Within r2SCAN, a Zn atom (bonded to 4 O; to 5 O without the defect; 2.23 Å from the defect) at an O vacancy holding one H (charge +1; as H on metal; the missing O was bonded to 2 In, 1 Ga and 1 Zn; nearest metals Ga at 1.8 Å, Zn at 2.2 Å, In at 2.6 Å, In at 2.8 Å and Ga at 3.3 Å) in InGaZnO4 quenched into the amorphous state at 270 K ps⁻¹ (remark: such values missed their lab check; a learned potential made the glass) is found to have a C_Q (e²qQ/h) of ⁶⁷Zn of 24.8 MHz and a quadrupolar asymmetry parameter ηQ of 0.69.